crystal	case	functional	remark	bond dissociation energy at 0 K [eV]
gas-phase dissociation SiH(OEt)2 → Si(OEt)2 + H	-	r2SCAN-D4//ωB97X-D3(BJ)	not checked against measurements	1.93
gas-phase dissociation SiH3Me → SiH3 + CH3	-	ωB97M-V//ωB97X-D3(BJ)	not checked against measurements	3.82
the gas-phase dissociation Mo(iPrCp)2 → Mo(iPrCp) + iPrCp	-	ωB97M-V//ωB97X-D3(BJ)	not checked against measurements	5.59
the gas-phase dissociation CF3OCHF2 → CF3OCHF + F	parent molecule: difluoromethyl trifluoromethyl ether	r2SCAN-D4//ωB97X-D3(BJ)	not checked against measurements	5.12
the gas-phase dissociation FeO → Fe + O	-	PBE0-D3(BJ)//ωB97X-D3(BJ)	not checked against measurements	4.13
loss of CO from Ru(CO)2(N2) to give Ru(CO)(N2) in the gas phase	-	ωB97M-V//ωB97X-D3(BJ)	not checked against measurements; unsure, as CCSD(T) disagrees	1.53
CrO2Br → CrOBr + O (gas phase)	-	B2GP-PLYP-D3(BJ)//ωB97X-D3(BJ)	not checked against measurements; the double hybrid and the other functionals disagree; spin-contaminated	5.74
LaCl2Br → LaCl2 + Br (gas phase)	-	PBE0-D3(BJ)//ωB97X-D3(BJ)	not checked against measurements	4.63
WO2S → WOS + O (gas phase)	-	r2SCAN-D4//ωB97X-D3(BJ)	not checked against measurements; a ground state's spin is unsure	6.56
gas-phase dissociation NHEt → NEt + H	parent molecule: ethylaminyl radical	PBE0-D3(BJ)//ωB97X-D3(BJ)	not checked against measurements	3.56
the gas-phase dissociation SbHBr → SbBr + H	-	CCSD(T)//ωB97X-D3(BJ)	not checked against measurements	2.47
InOBr → InO + Br (gas phase)	-	r2SCAN-D4//ωB97X-D3(BJ)	not checked against measurements	2.88